[PBEsol ΔSCF on r²SCAN+rVV10 geometries] uncovered (0001) face of cobalt, surface Co atom (bonded to 9 Co, and to F of the adsorbate; 0.1 Å above the adsorbate-free surface's top heavy atom; one of 3 alike) beside reacted CF2 (split into CF (on Co) and F (on Co)), at a coverage of 1.19/nm² (remark: its lab check passed, but had no case like this; its calibration, in a metal, may not carry over; other products may be lower; about the mean of a spin-split line): BE(Co 2p3/2) relative to the Fermi edge with single-line experimental calibration = 778.17 eV